DFT results

Formula, Space group, Case, Method, Remark, Result
tetragonal PdPtSi₄, "P4/mmm, no. 123", at a pressure of 15 GPa, HISS, -, density of states within about 0.2 eV of the Fermi level 0.141 states/eV per atom
orthorhombic SnGe₅, "Imm2, no. 44", +1.5% biaxial strain parallel to (010), rSCAN, -, density of states within about 0.2 eV of the Fermi level 0.018 states/eV per atom
rhombohedral AlGa₃P₂Sb₂, "R3m, no. 160", "ε_[112̄0] = +2.4%, uniaxial", DFT (r2SCAN), -, calculated band gap 0.0 eV
K2H6SiO6, R-3, -, MACE-MPA-0 (machine-learned potential), -, shear modulus (Hill average) 10.21 GPa; Young's modulus (Hill average) 27.81 GPa; elastic constant C11 50.40 GPa; elastic constant C12 19.72 GPa; elastic constant C13 31.03 GPa; elastic constant C33 38.61 GPa
tetragonal GaCo₂Sc₃, "P4/mmm, no. 123", "ε_[001] = -1.2%, uniaxial", hybrid DFT (HSE06), -, net moment 0.2 μB per atom
cubic CuRuAl₂, "Fm3̄m, no. 225", -, DFT-PBEsol, -, "elastic constant C44 111.6 GPa; Drude plasma energy (mean over directions) 6.442 eV; resistivity times mean free path, ρλ (mean over directions) 8.896 10⁻¹⁶ Ω m²; Poisson's ratio (Hill average) 0.354"
trigonal Bi₄Al₃In, "P3m1, no. 156", -, PBEsol+SOC, without LO-TO splitting, top optical phonon 273 cm⁻¹
beta-PbO₂, -, "(110) biaxial strain, ε_∥ = +1.5%, ε_⊥ = 0", PET-MAD-S 1.6+D3(BJ) (machine-learned potential), -, lowest optical phonon at the zone centre (negative if imaginary) 72.93 cm⁻¹
Sc2RuPt, P4/mmm, -, hybrid DFT (HSE06), -, energy of formation -1.2 eV per atom
trigonal Ti₂HfS₂Se₄, "P3m1, no. 156", fixed HfSn₂S₂Se₄ cell, HISS, -, calculated smallest direct gap 1.148 eV
LaLuO3, Pnma, "+2% uniaxial strain along [100], other dimensions held", DFT (r2SCAN), -, "energy relative to the unstrained cell 4.801 meV/atom; uniaxial stress, positive in tension 5.182 GPa"
rhombohedral Al₂Ga₅NAs₆, "R3m, no. 160", -, DFT-PBEsol, -, calculated band gap 0.0 eV
rhombohedral PbRaSe₂, "R3̄m, no. 166", -, DFT (r2SCAN), -, volume 35 Å³ per atom
cubic PtGe, "P2₁3, no. 198", -, rMGGAC, -, density of states within about 0.2 eV of the Fermi level 0.314 states/eV per atom
tetragonal NiFe₃Zr₈, "P422, no. 89", -, BLYP, doubtful: it includes the strain energy of another functional's geometry, energy of mixing from Zr2Ni and Zr2Fe in the I4/mcm structure 2.627 meV/atom
orthorhombic Pb₃SeTe₂, "Immm, no. 71", -, hybrid DFT (HSE06), -, calculated smallest direct gap 0.972 eV
LaYBiTe, Cm, -, DFT (r2SCAN), -, lattice constant a 7.872 Å; lattice constant b 4.535 Å; lattice constant c 7.840 Å; density 7.106 g/cm³; mean distance to the nearest neighbour 3.169 Å; mean distance from Te to its 6 nearest neighbours 3.220 Å
rhombohedral CoNiGe₂Si₂, "R3m, no. 160", -, DFT (r2SCAN), -, volume 14 Å³ per atom
VPdAl2, P4/mmm, -, DFT-PBEsol, -, volume 14 Å³ per atom
CaYRh2, P4/mmm, -, r2SCAN+SOC, doubtful: it includes the strain energy of another functional's geometry, energy of formation -0.6 eV per atom
monoclinic Zn₂Mg₂OTe₃, "Cm, no. 8", -, r2SCAN+D3(BJ)-ATM, -, mean electron mass 0.14 electron masses
orthorhombic BiSnHgSb, "I2₁2₁2₁, no. 24", -, DFT-PBEsol, -, energy of formation 0.1 eV per atom
cubic AgNi₄Zr, "F4̄3m, no. 216", +1.2% biaxial strain parallel to (001), DFT-PBEsol, -, volume 13 Å³ per atom
tetragonal Mn₂CoFe₃, "P4/mmm, no. 123", at a pressure of 5 GPa, MEAM (force field), without LO-TO splitting, top optical phonon 279 cm⁻¹